Simulation summary

Calculations on Ba(O2)2 (space group C2/c) with r²SCAN yield an average volume of barium atoms by Bader partitioning of 22.9 Å³ and an average volume of oxygen atoms by Bader partitioning of 12.3 Å³.

Calculations on WMo2Te2Se4 (space group P3m1) with r2SCAN+rVV10 yield a hydrostatic pressure coefficient of the energy gap of 19.2 meV/GPa, a theoretical volumetric deformation potential of the energy gap of -0.64 eV, a theoretical a_V (lowest direct gap) of -1.79 eV and a bulk modulus of elasticity of 33.3 GPa.

With r2SCAN+rVV10, we obtain for C5H8ClN3 (space group C2/m) a main component V_zz of the EFG tensor at Cl of 3.15 ×10²¹ V/m², an asymmetry parameter of the electric field gradient at Cl of 0.57, an absolute value of eQV_zz/h at the chlorine nucleus of 6.23 MHz and a maximum chlorine nuclear quadrupole resonance (NQR) frequency of 3.28 MHz.

Calculations on VFe8 (space group I4/mmm) with r²SCAN yield a Fe–Fe nearest-neighbor distance of 2.46 angstrom and a distance between the nearest vanadium and iron atoms of 2.49 angstrom.

With r2SCAN+U+rVV10, we obtain for K2LiCrCl6 (space group P-3m1) a m_e* in the ab plane of 2.4 m₀.

With r²SCAN, we obtain for Sc2Cu2Ga (space group P4/mbm) a main component V_zz of the EFG tensor at Sc of -2.46 ×10²¹ V/m², an asymmetry parameter of the electric field gradient at Sc of 0.75, an absolute value of eQV_zz/h at the scandium nucleus of 13.1 MHz, a maximum scandium nuclear quadrupole resonance (NQR) frequency of 2.64 MHz, a main component V_zz of the EFG tensor at Cu of 3.37 ×10²¹ V/m² and an asymmetry parameter of the electric field gradient at Cu of 0.81.

Calculations on Y3Zn4Sn4 (space group Immm) with r²SCAN yield a λ_dip (reflectance) of 500 nm and a reflectance at the dip of 50 %.

With r²SCAN, we obtain for Fe3Ir (space group Immm) a magnitude of the Fe spin magnetic moment with spin-orbit coupling of 3.00 Bohr magnetons, a magnitude of the Ir spin magnetic moment with spin-orbit coupling of 0.80 Bohr magnetons and a total m_s (with SOC) of 9.44 μB per formula unit.